compound	functional	remark	result	expt.
TiAl(101)/ZrO₂(100) (polar orthorhombic hafnia type)	r2SCAN+rVV10 with HSE06 band edges	-	Schottky barrier height for electrons 1.12 eV	-
cubic Ir(100) on a cubic C(110) substrate, coincidence cell 3	r2SCAN+rVV10 with HSE06 band edges	this method failed a lab check: a barrier's change between two metals on one substrate	Schottky barrier height for electrons 4.13 eV; Schottky barrier height for holes 1.18 eV	-
tetragonal NbGa₃(112) on a cubic SrO(100) substrate	r2SCAN+rVV10 with HSE06 band edges	this method failed a lab check: a barrier's change between two metals on one substrate	Schottky barrier height for electrons 0.954 eV; Schottky barrier height for holes 3.82 eV	-
cubic Ag(100) on a cubic Li₃Sb(100) substrate, coincidence cell 3	r2SCAN+rVV10 with HSE06 band edges	this method failed a lab check: a barrier's change between two metals on one substrate	Schottky barrier height for electrons 0.784 eV; Schottky barrier height for holes 0.244 eV	-
K contact to Si(110)	r2SCAN with HSE06 band edges	-	Schottky barrier height for electrons 0.689 eV; Schottky barrier height for holes 0.430 eV	K on Si: Schottky barrier for electrons = 0.73 eV ((111) face, 80 K, n-type Si, polycrystalline metal, UHV cleaved, C-V)
ML PdSe₂ contacted by In(101)	r2SCAN+rVV10 with HSE06 band edges	this method failed a lab check: a barrier's change between two contacts, against spectra	Schottky barrier height for electrons 0.554 eV; Schottky barrier height for holes 1.69 eV	-
hexagonal NbSi₂(10-10) on a cubic Ge(110) substrate, coincidence cell 2	r2SCAN+rVV10 with HSE06 band edges	this method failed a lab check: a barrier's change between two metals on one substrate	Schottky barrier height for electrons 0.675 eV; Schottky barrier height for holes -0.00375 eV	-
cubic Pt(110) on a rhombohedral CuAlO₂(01-12) substrate	r2SCAN+rVV10 with HSE06 band edges	this method failed a lab check: a barrier's change between two metals on one substrate	Schottky barrier height for electrons 1.91 eV; Schottky barrier height for holes 1.59 eV	-
monoclinic CuAl(001) on a cubic CaS(100) substrate	r2SCAN+rVV10 with HSE06 band edges	this method failed a lab check: a barrier's change between two metals on one substrate	Schottky barrier height for electrons 0.821 eV; Schottky barrier height for holes 2.57 eV	-
P4/mmm NbIr(101) on Fm-3m CaO(100)	r2SCAN+rVV10 with HSE06 band edges	this method failed a lab check: a barrier's change between two metals on one substrate	Schottky barrier height for electrons 1.91 eV; Schottky barrier height for holes 3.40 eV	-
Na contact to ZnS(001)	r2SCAN with HSE06 band edges	this method failed a lab check: a barrier's change between two contacts on one III–V crystal; this method failed a lab check: a barrier's change between two nitrides or other such compounds on Si or Ge	Schottky barrier height for electrons 0.545 eV; Schottky barrier height for holes 2.81 eV	-
ML ZrNCl contacted by Sc(0001)	r2SCAN+rVV10 with HSE06 band edges	the sheet didn't stay whole; this method failed a lab check: a barrier's change between two contacts, against spectra	Schottky barrier height for electrons -0.434 eV; Schottky barrier height for holes 3.32 eV	-
hexagonal Hf₅Ge₃(0001) on a trigonal La₂O₃(0001) substrate	r2SCAN+rVV10 with HSE06 band edges	this method failed a lab check: a barrier's change between two metals on one substrate	Schottky barrier height for electrons 1.40 eV; Schottky barrier height for holes 3.87 eV	-
Cmcm TiSi2(010) on R-3c GaF3(01-12)	r2SCAN+rVV10 with HSE06 band edges	this method failed a lab check: a barrier's change between two metals on one substrate	Schottky barrier height for electrons 2.21 eV; Schottky barrier height for holes 5.55 eV	-
orthorhombic Cu₃Sn(100) on a cubic Li₃Sb(111) substrate	r2SCAN+rVV10 with HSE06 band edges	this method failed a lab check: a barrier's change between two metals on one substrate	Schottky barrier height for electrons 1.03 eV; Schottky barrier height for holes -0.00448 eV	-
cubic ScSb(100) on a cubic ZnS(110) substrate	r2SCAN+rVV10 with HSE06 band edges	this method failed a lab check: a barrier's change between two metals on one substrate	Schottky barrier height for electrons 1.27 eV; Schottky barrier height for holes 2.13 eV	-
cubic Co₂FeAl(100) on a cubic NaBr(100) substrate	r2SCAN+rVV10 with HSE06 band edges	this method failed a lab check: a barrier's change between two metals on one substrate	Schottky barrier height for electrons 1.15 eV; Schottky barrier height for holes 4.19 eV	-
Fm-3m Rh2P(100) on Fm-3m BaO(100)	r2SCAN+rVV10 with HSE06 band edges	this method failed a lab check: a barrier's change between two metals on one substrate	Schottky barrier height for electrons 0.0211 eV; Schottky barrier height for holes 3.21 eV	-
Yb3Si5 on ZnSe(110)	r2SCAN with HSE06 band edges	this method failed a lab check: a barrier's change between two contacts on one III–V crystal; this method failed a lab check: a barrier's change between two nitrides or other such compounds on Si or Ge	Schottky barrier height for electrons 0.222 eV; Schottky barrier height for holes 2.07 eV	-
GdSi contact to BeTe(001)	r2SCAN with HSE06 band edges	this method failed a lab check: a barrier's change between two contacts on one III–V crystal; this method failed a lab check: a barrier's change between two nitrides or other such compounds on Si or Ge; 4f levels left out	Schottky barrier height for electrons 1.17 eV; Schottky barrier height for holes 1.24 eV	-
cubic FeCo(110) on a cubic KZnF₃(110) substrate	r2SCAN+rVV10 with HSE06 band edges	this method failed a lab check: a barrier's change between two metals on one substrate	Schottky barrier height for electrons 2.20 eV; Schottky barrier height for holes 4.18 eV	-
ML Sb₂Te₃ contacted by graphite	r2SCAN+rVV10 with HSE06 band edges	this method failed a lab check: a barrier's change between two contacts, against spectra	Schottky barrier height for electrons 0.202 eV; Schottky barrier height for holes 0.532 eV	-
cubic Cu(111) on a trigonal MgBr₂(0001) substrate	r2SCAN+rVV10 with HSE06 band edges	this method failed a lab check: a barrier's change between two metals on one substrate	Schottky barrier height for electrons 1.69 eV; Schottky barrier height for holes 3.76 eV	-
cubic Al(111) on a cubic CsBr(110) substrate	r2SCAN+rVV10 with HSE06 band edges	this method failed a lab check: a barrier's change between two metals on one substrate	Schottky barrier height for electrons 2.86 eV; Schottky barrier height for holes 2.71 eV	-